{"compound": "SrSc2TiO6", "space_group": "Pmn21", "system": "neutral O vacancy (site 1 of 4), 40-atom cell", "method": "HSE", "mean outward shift of the defect site's first shell of neighbours [Å]": 0.034, "largest shift of a host atom [Å]": 0.161}